Computed values

When RuTeSe in P21/c, no. 14 is calculated with r²SCAN shifted to the HSE06 gap, the n∞ is 3.82, the ε_inf is 14.6, the RI at 589 nm is 5.06, the static electronic birefringence is 0.346, the Δn(589 nm) is 0.897 and the photon energy at which the direct absorption coefficient reaches 1 μm⁻¹ is 1.92 eV.

We ran r²SCAN shifted to the HSE06 gap on Na2Ca4ZrNbSi4O17F in P21 and found that its n∞ is 1.72, its ε_inf is 2.94, its RI at 589 nm is 1.74, its static electronic birefringence is 0.018, its Δn(589 nm) is 0.020 and its reciprocal dispersive power is 50.

When Sn2Sb2Se5 in P-3m1, no. 164 is calculated with r²SCAN shifted to the HSE06 gap + SOC, the n∞ is 5.66, the ε_inf is 32.1, the RI at 589 nm is 5.21, the static electronic birefringence is 0.313, the Δn(589 nm) is 1.211 and the photon energy at which the direct absorption coefficient reaches 1 μm⁻¹ is 0.46 eV.

When KNiAsF6 in P3, no. 143 is calculated with r²SCAN+U shifted to the HSE06 gap, the n∞ is 1.54, the ε_inf is 2.37, the RI at 589 nm is 1.56, the static electronic birefringence is 0.066, the Δn(589 nm) is 0.072 and the reciprocal dispersive power is 45.

We ran r²SCAN+rVV10 shifted to the HSE06 gap on C9H11MnN9O2 in C2/c and found that its n∞ is 1.86, its ε_inf is 3.48, its RI at 589 nm is 1.93, its static electronic birefringence is 0.552, its Δn(589 nm) is 0.621 and its reciprocal dispersive power is 16.

We ran r²SCAN shifted to the HSE06 gap on Ac6CmO12 in R-3, no. 148 and found that its n∞ is 2.19, its ε_inf is 4.80, its RI at 589 nm is 2.45, its static electronic birefringence is 0.034, its Δn(589 nm) is 0.020 and its photon energy at which the direct absorption coefficient reaches 1 μm⁻¹ is 1.68 eV.

When RaYb2F8 in C2/m, no. 12 is calculated with r²SCAN shifted to the HSE06 gap, the n∞ is 1.50, the ε_inf is 2.26, the RI at 589 nm is 1.51, the static electronic birefringence is 0.013, the Δn(589 nm) is 0.013 and the reciprocal dispersive power is 150.

We ran r²SCAN+rVV10 shifted to the HSE06 gap on SeO2 in P212121, no. 19 and found that its n∞ is 2.03, its ε_inf is 4.12, its RI at 589 nm is 2.09, its static electronic birefringence is 0.261, its Δn(589 nm) is 0.286 and its reciprocal dispersive power is 25. As measured, SeO2 (P42/mbc) has a refractive index of 1.76 (at 589 nm) and a size of the birefringence of 0.03 (at 589 nm).